crystal & space group & method & electronic density of states at the Fermi level N(E$_{F}$) [per eV per atom] \\
\hline
Pt-Zn compound Pt$_{2}$Zn & I4/mmm & r2SCAN & 0.37 \\
Heusler Cu$_{2}$ZrAl & - & r2SCAN & 0.30 \\
L21 ScNi$_{2}$Al & - & r2SCAN & 0.54 \\
Rb-Hg compound Rb$_{2}$Hg$_{7}$ & P$\bar{3}$m1 & r2SCAN & 0.32 \\
Co-Ni-Rh compound CoNi$_{2}$Rh & I$\bar{4}$m2 & r2SCAN & 0.82 \\
Mg2Fe3Sn & R-3m & r2SCAN & 0.71 \\
Ni-Ir-Ga-Al compound NiIrGaAl & P4mm & r2SCAN & 0.35 \\
thallium manganese sulfide TlMn$_{3}$S$_{6}$ & P$\bar{3}$m1 & r²SCAN+rVV10 & 0.28 \\
Sr-Rh-Pd-Bi compound Sr$_{2}$Rh$_{3}$PdBi$_{4}$ & P$\bar{4}$m2 & r²SCAN+rVV10 & 0.58 \\
Mg-Rh-Ir-Ga compound Mg$_{3}$RhIr$_{2}$Ga$_{3}$ & P$\bar{6}$2m & r2SCAN & 0.37 \\
Sr-Sn compound Sr$_{3}$Sn$_{13}$ & Amm2 & r2SCAN & 0.44 \\
Ti-Nb-Mo compound Ti$_{3}$Nb$_{4}$Mo$_{2}$ & C2/m & r2SCAN & 1.08 \\
1T-zirconium ditelluride & P$\bar{3}$m1 & r²SCAN+rVV10 & 0.20 \\
hexagonal TbCo3Ga2 & P6/mmm, hexagonal & r2SCAN & 0.57 \\
SrMg3Rh & Pm-3m & r2SCAN & 0.54 \\
Li8Hg2In & R-3m & r2SCAN & 0.36 \\
calcium zinc germanide Ca$_{2}$ZnGe & P2$_{1}$/m & r2SCAN & 0.066 \\
Ce4O4S3 & Pbam & r2SCAN & 1.19 \\
MoIr2Zn2 & Cmmm & r2SCAN & 0.44 \\
Ni2AsP & P21/c & r2SCAN & 0.36 \\
iron nickel antimonide Fe$_{3}$NiSb$_{12}$ & R$\bar{3}$ & r2SCAN & 0.091 \\
tantalum dioxide & I4$_{1}$/amd & r2SCAN & 0.21 \\
zirconium niobium silicide ZrNbSi & P4/nmm & r2SCAN & 0.41 \\
Y4N3S & P63/mmc & r2SCAN & 0.16 \\
cerium neptunium tantalum nitride Ce$_{2}$NpTaN$_{6}$ & P2$_{1}$/c & r2SCAN & 0.66 \\
Sc-Cu-Ga compound Sc$_{4}$Cu$_{2}$Ga$_{5}$ & P2/m & r2SCAN & 0.64 \\
Zr-Cd-In compound Zr$_{2}$CdIn & Cmmm & r2SCAN & 0.69 \\
Zr-Au-Zn compound Zr$_{4}$AuZn & P4/mmm & r2SCAN & 0.79 \\
Ti-Cr-Ir compound Ti$_{2}$CrIr & P4/mmm & r2SCAN & 0.46 \\
Ti2PTe2 & R-3m & r²SCAN+rVV10 & 0.40 \\
Y$_{4}$AsP$_{2}$S & P2/m & r2SCAN & 0.20 \\
Hf-Rh-Ga compound Hf$_{6}$Rh$_{7}$Ga$_{16}$ & Fm$\bar{3}$m & r2SCAN & 0.47 \\